Simulation summary

According to B2GP-PLYP-D3(BJ)//ωB97X-D3(BJ), the gas-phase electron-impact dissociative ionization MnO₃ + e⁻ → O⁺ + MnO₂ + 2e⁻ (remark: not checked against measurements; the double hybrid and the other functionals disagree; spin-contaminated) has a thermochemical threshold energy at 0 K of 20.04 eV.